1. Zr2Nb2C3 (C2/m): HSE06 average volume per atom 13.6 Å^3/atom
2. LaFeCN (P4/nmm, tetragonal), (100)-oriented surface, 7.2 Å thick film: r²SCAN calculated bandgap 0.00 eV
3. Fe₁₁Si₅ (Pm-3m, cubic): LDA N(E) within ~0.4 eV of E_F 0.862 states/eV per atom, spin polarisation in the vicinity of the Fermi level 28.76 %, maximum spin magnetic moment on a single atom 2.398 μ_B
4. SrCaSn2O6 (Pmn21), Na substituting for Ca, 1 in 4: r²SCAN+rVV10 (remark: doubtful) total spin magnetic moment of the cell 0.197 μ_B, maximum spin magnetic moment on a single atom 0.019 μ_B
5. Sc₅Co (C2/m, monoclinic): GGA-PBEsol formation enthalpy -0.11 eV per atom
6. ordered In₀.₂₅Ga₀.₇₅ (I4/mmm, tetragonal): optB88-vdW calculated bandgap 0.00 eV
7. Sr₇Ag₃ (P6₃mc, hexagonal), indium substituting for silver (In(Ag)), on 1 of 12 sublattice sites: r²SCAN+SOC N(E) within ~0.4 eV of E_F 0.864 states/eV per atom
8. TaNb₂Mo₂Si₁₀ (Fmmm, orthorhombic): r²SCAN formation enthalpy -0.42 eV per atom
9. lutetium scandate (P6₃/mmc, hexagonal), (11-20)-oriented surface, 5.3 Å thick film: TM CBM depth below vacuum 2.27 eV
10. β-tungsten: HISS N(E) within ~0.4 eV of E_F 0.227 states/eV per atom
11. Sc2RuAl3 (P63/mmc), (10-10) surface, 4.6 Å film: GGA-PBEsol surface energy γ 1.52 J m⁻²
12. SrPdAuAs₂, (100) film, around 9 Å in thickness, indices relative to the ordered structure's axes, outermost Au exchanged for Cd: GGA-PBEsol N(E) within ~0.2 eV of E_F 0.411 states/eV per atom
13. ordered Si₀.₁₂₅Ge₀.₈₇₅ (Amm2, orthorhombic): PBE0 (remark: doubtful: the run may have ended in a false, metastable or unconverged electronic or spin state) calculated bandgap 0.00 eV
14. Ta5WCN5 (Pm), S substituting for N (site 1 of 5), 1 in 10: HSE06 N(E) within ~0.4 eV of E_F 0.178 states/eV per atom
15. Ti₆VMoC₆N₂ (Pm, monoclinic): GFN1-xTB (tight binding) average volume per atom 9.3 Å^3/atom
16. VCo₄Ga₃, (100) film, roughly 8 Å in thickness, a {110} face of the cubic parent, outermost cobalt substituted with iridium: r²SCAN N(E) within ~0.2 eV of E_F 0.461 states/eV per atom
17. Si₃₅C₃₃O₂ (P3, trigonal), widely separated impurity pair: CHGNet 0.3.0 (machine-learned potential) pair interaction energy (negative = attractive) 0.079 eV
18. MgLa₂MoO₆ (C2/m, monoclinic), antimony substituting for magnesium (Sb(Mg)), on 1 of 4 sublattice sites: r²SCAN cell length a 9.886 Å, lattice parameter b 5.638 Å, unit-cell edge length c 5.752 Å, average bond length at the dopant site (6 nearest neighbors) 2.164 Å, change in cell volume per atom 3.630 %
19. Ga3Al2P4Sb (R3m): GGA-PBEsol average volume per atom 21.8 Å^3/atom
20. InGa₄As₂Sb₃ (R3m, rhombohedral), (11-20)-oriented surface, 4.3 Å thick film: HSE06 (remark: doubtful: it includes the strain energy of another functional's geometry) surface energy γ 0.41 J m⁻²
21. WRu₅Al₄ (P4/mmm, tetragonal): r²SCAN+SOC N(E) within ~0.2 eV of E_F 0.701 states/eV per atom
22. Ti₈C₅ (R-3m, rhombohedral), iridium substituting for titanium (Ir(Ti)) (3-fold site), on 1 of 16 sublattice sites: LDA (remark: doubtful: it includes the strain energy of another functional's geometry) substitution energy 0.73 eV
23. NaTaN₂ (I-42d, tetragonal), (110)-oriented surface, 3.8 Å thick film: r²SCAN ionization potential 4.06 eV
24. ordered Sc₀.₅Al₀.₅N (P2/m, monoclinic), neutral scandium-site vacancy (V(Sc)) (site 2 of 3), 32 atoms/cell: HSE06 (remark: doubtful: the moment doesn't fit the electron count, so bands are partly filled on this k-mesh) calculated width of the largest electronic gap close to E_F 1.300 eV, calculated E_LUMO − E_HOMO 0.000 eV, total spin magnetic moment of the cell 2.75 μ_B, maximum spin magnetic moment on a single atom 0.634 μ_B